DFT results

| crystal | space group | method | lowest optical vibration at Γ [cm⁻¹] |
|---|---|---|---|
| BiNiO₅As | P1̄, #2 | r2SCAN+U | 66 |
| VCrLaCaO₆ | Pc, #7 | r2SCAN+U | 93 |
| CoCaSi₂O₆ pyroxene | - | r2SCAN+U | 109 |
| FeCaSi₂O₆ | C2/c, #15 | r2SCAN+U | 106 |